Simulation summary

Cu4Al4Se7S (Imm2) / PET-MAD-S 1.6 (machine-learned potential) / lowest optical phonon frequency at Γ (imaginary shown as negative): 45.72 cm⁻¹
CS₂ (carbon disulfide) (P4₂/mnm), under 2 GPa / rev-vdW-DF2 (remark: doubtful: the result may have an error that comes from the set-up or the analysis) / lowest optical phonon frequency at Γ (imaginary shown as negative): 11.22 cm⁻¹
PbCu₂O₂ (lead copper oxide) (I4₁/amd) / GGA-PBEsol / lowest optical phonon frequency at Γ (imaginary shown as negative): -184.4 cm⁻¹
Pt₄Co₄Ge (platinum cobalt germanide) (I4/mmm) / DFT-LDA / lowest optical phonon frequency at Γ (imaginary shown as negative): 87.22 cm⁻¹
PuSi₂ (plutonium disilicide) (P6/mmm) / HSE06 hybrid DFT (remark: not the ground state; doubtful) / lowest optical phonon frequency at Γ (imaginary shown as negative): 101.2 cm⁻¹
NbRuGe (P-6m2) / HSE06 hybrid DFT / lowest optical phonon frequency at Γ (imaginary shown as negative): 123.5 cm⁻¹
FeLu₃MnO₁₄Sb₃ (R3̄m) / PET-OMat-S (machine-learned potential) (remark: not the ground state) / lowest optical phonon frequency at Γ (imaginary shown as negative): 42.92 cm⁻¹
Zr₃B₂ (zirconium boride) (P4/mbm) / GGA-PBEsol / lowest optical phonon frequency at Γ (imaginary shown as negative): 100.6 cm⁻¹
LaCuAuGa₂ intermetallic (I4̄m2) / PET-OMAD-S (machine-learned potential) / lowest optical phonon frequency at Γ (imaginary shown as negative): 31.16 cm⁻¹
Fe₃Cu₂ intermetallic (P3̄m1) / MACE-MPA-0 (machine-learned potential) / lowest optical phonon frequency at Γ (imaginary shown as negative): 27.21 cm⁻¹
C₂N₂Te₃ (Pnma) / DFT-LDA / lowest optical phonon frequency at Γ (imaginary shown as negative): 27.47 cm⁻¹
B₃InN₄ (Cm) / rev-vdW-DF2 / lowest optical phonon frequency at Γ (imaginary shown as negative): 56.10 cm⁻¹